First-principles data

[harmonic transition-state theory on RPBE//rev-vdW-DF2] the reaction SiCl(CH3)3* → Si(CH3)3* + Cl* on Co(0001): log10 of the reverse rate constant in s⁻¹ at 300 °C, per site at unit coverages = 1.5, log10 γ at 300 °C, γ = reaction probability per gas-surface collision = -15.7
[harmonic transition-state theory on optB88-vdW//rev-vdW-DF2] cleavage of hydrogen from surface-bound COOH, with CO2 and H both staying adsorbed, on NbSi2(10-12) terminated by silicon (remark: the same calculation in rev-vdW-DF2 missed its lab check on barriers; the surface itself rearranges): log10 of the reverse rate constant in s⁻¹ at 300 °C, per site at unit coverages = 3.4
[harmonic transition-state theory on RPBE//rev-vdW-DF2] reaction Rh(C2H4)2(acac)* + O* → Rh(C2H4)2* + CH3C(O)2CHC(CH3)O* on Rh(211), acac: acetylacetonate (remark: a pose with a barely broken bond is lower; only an estimate, as no saddle converged): log10 of the reverse rate constant in s⁻¹ at 300 °C, per site at unit coverages = 4.8
[harmonic transition-state theory on rev-vdW-DF2] surface reaction Al(C2H5)2* + TiF4* → Al(C2H5)2F* + TiF3* on the Al-terminated γ-TiAl(110) surface (remark: this method missed its lab check on barriers; a reactant or product has no intact minimum): log10 of the reverse rate constant in s⁻¹ at 300 °C, per site at unit coverages = 12.2
[harmonic transition-state theory on RPBE//rev-vdW-DF2] bond scission of adsorbed SiF4 that gives SiF3* and F* on tungsten (110) (remark: DFT didn't follow the whole path): log10 of the reverse rate constant in s⁻¹ at 300 °C, per site at unit coverages = 4.4, log10 γ at 300 °C, γ = reaction probability per gas-surface collision = -9.1
[harmonic transition-state theory on RPBE//rev-vdW-DF2] dissociation of adsorbed HF into adsorbed F and H on Mo(110) with 10.7 preadsorbed O atoms per nm², 1.12 nm² cell (remark: the layer rearranges into a lower form than its reference; the layer has a lower arrangement that the search missed): log10 of the reverse rate constant in s⁻¹ at 300 °C, per site at unit coverages = -1.9
[harmonic transition-state theory on optB88-vdW//rev-vdW-DF2] SiClN(CH3)2* → N(CH3)2* + SiCl* on the Sc/Si-terminated ScSi(010) surface (lattice parameters c < a < b) (remark: the same calculation in rev-vdW-DF2 missed its lab check on barriers; a bond is so stretched that an adsorbate may be little more than its pieces; a reactant or product has no intact minimum; further bonds break past the saddle): log10 of the reverse rate constant in s⁻¹ at 300 °C, per site at unit coverages = -0.8
[harmonic transition-state theory on RPBE//rev-vdW-DF2] reaction Al(C2H5)2(EtCp)* → Al(C2H5)(EtCp)* + C2H5* on Al/Co-terminated CoAl(110) (remark: the program warned about an electronic state): log10 of the reverse rate constant in s⁻¹ at 300 °C, per site at unit coverages = 7.5
[harmonic transition-state theory on r2SCAN+rVV10//rev-vdW-DF2] Ti(NH3)Br4* dissociation into TiBr4* and NH3* on the N/Ti-terminated TiN(100) surface (remark: the same calculation in rev-vdW-DF2 missed its lab check on barriers; a lower minimum than the products' lies just after the saddle; only an estimate, as no saddle converged): log10 of the reverse rate constant in s⁻¹ at 300 °C, per site at unit coverages = 7.6
[harmonic transition-state theory on RPBE//rev-vdW-DF2] SiClI2(ads) → SiI2(ads) + Cl(ads) on NiSi(111) with mixed Ni/Si termination (remark: the surface itself rearranges; a bond is so stretched that an adsorbate may be little more than its pieces): log10 of the reverse rate constant in s⁻¹ at 300 °C, per site at unit coverages = 4.4
[harmonic transition-state theory on optB88-vdW//rev-vdW-DF2] reaction ScCp3* → Sc(cyclo[CCHCHCHCH])Cp2* + H* on Al/Sc-terminated Al3Sc(111) (remark: the same calculation in rev-vdW-DF2 missed its lab check on barriers; the surface itself rearranges; a lower path, on which other bonds change too, may exist): log10 of the reverse rate constant in s⁻¹ at 300 °C, per site at unit coverages = -3.3
[harmonic transition-state theory on RPBE//rev-vdW-DF2] reaction cod* → cyclo[CH2CH2CHCHCH2CHCHCH]* + H* on Si-terminated PtSi(011) (axes b < a < c), cod: 1,5-cyclooctadiene (remark: the surface itself rearranges): log10 of the reverse rate constant in s⁻¹ at 300 °C, per site at unit coverages = 0.7
[harmonic transition-state theory on RPBE//rev-vdW-DF2] conversion of Al(CH3CH(CH2)CH3)2 and TaBr5 into Al(CH3CH(CH2)CH3)2Br and TaBr4 (all adsorbed) on the aluminum-terminated (110) face of Al3Ta: log10 of the reverse rate constant in s⁻¹ at 300 °C, per site at unit coverages = -0.5
[harmonic transition-state theory on r2SCAN+rVV10//rev-vdW-DF2] reaction MoH2Cp2* → MoH2(Cp)* + (Cp)* on Si-terminated tetragonal MoSi2(112) (remark: the same calculation in rev-vdW-DF2 missed its lab check on barriers; the surface itself rearranges; DFT didn't follow the whole path): log10 of the reverse rate constant in s⁻¹ at 300 °C, per site at unit coverages = -9.8
[harmonic transition-state theory on rev-vdW-DF2] reaction Co(CH2CHCH2)* → Co* + CH2CHCH2* on Co/Si-terminated CoSi(100) precovered with 8.5 SiCl per nm², 1.17 nm² cell (remark: this method missed its lab check on clean surfaces' barriers; the layer rearranges into a higher form than its reference, and a lower one may exist; the program warned about an electronic state; an adsorbed state may be short-lived; the search may have missed a lower arrangement of the layer; a lower path may have been missed; no saddle, and the path may rise further): log10 of the reverse rate constant in s⁻¹ at 300 °C, per site at unit coverages = 6.1
[harmonic transition-state theory on optB88-vdW//rev-vdW-DF2] surface step H2O* + Cl* ⟶ HCl* + OH* on tetragonal WSi2(112) terminated by Si (remark: the same calculation in rev-vdW-DF2 missed its lab check on barriers): log10 of the reverse rate constant in s⁻¹ at 300 °C, per site at unit coverages = 11.6
[harmonic transition-state theory on r2SCAN+rVV10//rev-vdW-DF2] the reaction SiHI3* → SiHI2* + I* on Si-terminated TaSi2(10-12) (remark: the same calculation in rev-vdW-DF2 missed its lab check on barriers; the surface itself rearranges): log10 of the reverse rate constant in s⁻¹ at 300 °C, per site at unit coverages = -3.1
[harmonic transition-state theory on RPBE//rev-vdW-DF2] reaction P2* → 2 P* on Ni-terminated δ-Ni2Si(100) (axes b < a < c) (remark: the surface itself rearranges; the saddle has no imaginary mode on a rigid slab; the barrier may be too low, as DFT didn't follow the whole path): log10 of the reverse rate constant in s⁻¹ at 300 °C, per site at unit coverages = 4.3
[harmonic transition-state theory on rev-vdW-DF2] the reaction AlH3Br* + TiBr3* → TiHBr3* + AlH2Br* on Al-terminated Al3Ti(110) (remark: this method missed its lab check on barriers; no saddle was found on the path): log10 of the reverse rate constant in s⁻¹ at 300 °C, per site at unit coverages = 8.1
[harmonic transition-state theory on RPBE//rev-vdW-DF2] elementary step Al(CH3)2* + CuCl* → Al(CH3)2Cl* + Cu* on Al-terminated θ-CuAl2(001) (remark: the surface itself rearranges; the saddle is only one stage's, and another may be higher; DFT didn't follow the whole path): log10 of the reverse rate constant in s⁻¹ at 300 °C, per site at unit coverages = 10.2
[harmonic transition-state theory on rev-vdW-DF2] elementary step *Ni(tmeda)Cl2 + *AlI3 → *Ni(tmeda)Cl + *AlClI3 on NiAl(110) (Al/Ni-terminated), tmeda: tetramethylethylenediamine (remark: this method missed its lab check on barriers; an adsorbate has partly split; the saddle is mainly another motion than the bond's breaking; further bonds break past the saddle): log10 of the reverse rate constant in s⁻¹ at 300 °C, per site at unit coverages = 0.9
[harmonic transition-state theory on optB88-vdW//rev-vdW-DF2] bond scission of adsorbed SiHCH3 that gives SiCH3* and H* on ruthenium (0001) (remark: the same calculation in rev-vdW-DF2 missed its lab check on barriers): log10 of the reverse rate constant in s⁻¹ at 300 °C, per site at unit coverages = 11.0
[harmonic transition-state theory on r2SCAN+rVV10//rev-vdW-DF2] acac* + N2H4* → Hacac* + NH2NH* on Cu(111), Hacac: acetylacetone (enol), acac: acetylacetonate (remark: the same calculation in rev-vdW-DF2 missed its lab check on barriers): log10 of the reverse rate constant in s⁻¹ at 300 °C, per site at unit coverages = 8.8
[harmonic transition-state theory on r2SCAN+rVV10//rev-vdW-DF2] dissociation step Mo(HBr)(NH)(ad) → Mo(NH)(ad) + HBr(ad) on β-Mo2N(001) with mixed Mo/N termination (remark: the same calculation in rev-vdW-DF2 missed its lab check on barriers; the program warned about an electronic state): log10 of the reverse rate constant in s⁻¹ at 300 °C, per site at unit coverages = 11.2